trigonal CsBiMgI₆ (space group P312) / r²SCAN+rVV10 shifted to the HSE06 gap / photon energy at which the direct absorption coefficient reaches 1 μm⁻¹ 3.68 eV / calculated blueshift of the absorption onset from the bandgap 0.03 eV / photon energy at which the direct absorption coefficient reaches 10 μm⁻¹ 3.74 eV / absorption coefficient at 589 nm from direct transitions 0.00 per μm / theoretical maximum power conversion efficiency of a 0.5 μm thick solar cell from direct absorption 0.6 %
FeCO3 (space group C2/c) / r²SCAN+U shifted to the HSE06 gap / photon energy at which the direct absorption coefficient reaches 1 μm⁻¹ 4.12 eV / calculated blueshift of the absorption onset from the bandgap 0.24 eV / photon energy at which the direct absorption coefficient reaches 10 μm⁻¹ 5.60 eV / absorption coefficient at 589 nm from direct transitions 0.00 per μm / theoretical maximum power conversion efficiency of a 0.5 μm thick solar cell from direct absorption 0.0 %
C13H15N2O5PS (space group P-1) / r²SCAN+rVV10 shifted to the HSE06 gap / photon energy at which the direct absorption coefficient reaches 1 μm⁻¹ 4.09 eV / calculated blueshift of the absorption onset from the bandgap 0.15 eV / photon energy at which the direct absorption coefficient reaches 10 μm⁻¹ 4.16 eV / absorption coefficient at 589 nm from direct transitions 0.00 per μm / theoretical maximum power conversion efficiency of a 0.5 μm thick solar cell from direct absorption 0.0 %
orthorhombic Li₅CrF₈ (space group Cmmm) / r²SCAN+U shifted to the HSE06 gap / photon energy at which the direct absorption coefficient reaches 1 μm⁻¹ 8.35 eV / calculated blueshift of the absorption onset from the bandgap 2.30 eV / photon energy at which the direct absorption coefficient reaches 10 μm⁻¹ 8.54 eV / absorption coefficient at 589 nm from direct transitions 0.00 per μm / theoretical maximum power conversion efficiency of a 0.5 μm thick solar cell from direct absorption 0.0 %
Mg3Al2N4 (space group C2/c) / r²SCAN shifted to the HSE06 gap / photon energy at which the direct absorption coefficient reaches 1 μm⁻¹ 4.16 eV / calculated blueshift of the absorption onset from the bandgap 0.07 eV / photon energy at which the direct absorption coefficient reaches 10 μm⁻¹ 5.08 eV / absorption coefficient at 589 nm from direct transitions 0.00 per μm / theoretical maximum power conversion efficiency of a 0.5 μm thick solar cell from direct absorption 0.0 %
tetragonal CaBeF₄ (space group I4₁/a) / r²SCAN shifted to the HSE06 gap / photon energy at which the direct absorption coefficient reaches 1 μm⁻¹ 10.52 eV / calculated blueshift of the absorption onset from the bandgap 0.04 eV / photon energy at which the direct absorption coefficient reaches 10 μm⁻¹ 11.23 eV / absorption coefficient at 589 nm from direct transitions 0.00 per μm / theoretical maximum power conversion efficiency of a 0.5 μm thick solar cell from direct absorption 0.0 %
Rb4CuZn3F12 (space group I4/mmm) / r²SCAN shifted to the HSE06 gap / photon energy at which the direct absorption coefficient reaches 1 μm⁻¹ 4.23 eV / calculated blueshift of the absorption onset from the bandgap 0.10 eV / photon energy at which the direct absorption coefficient reaches 10 μm⁻¹ 6.49 eV / absorption coefficient at 589 nm from direct transitions 0.00 per μm / theoretical maximum power conversion efficiency of a 0.5 μm thick solar cell from direct absorption 0.0 %
BaSe2O5 (space group C2/c) / r²SCAN+rVV10 shifted to the HSE06 gap / photon energy at which the direct absorption coefficient reaches 1 μm⁻¹ 4.47 eV / calculated blueshift of the absorption onset from the bandgap 0.14 eV / photon energy at which the direct absorption coefficient reaches 10 μm⁻¹ 4.49 eV / absorption coefficient at 589 nm from direct transitions 0.00 per μm / theoretical maximum power conversion efficiency of a 0.5 μm thick solar cell from direct absorption 0.0 %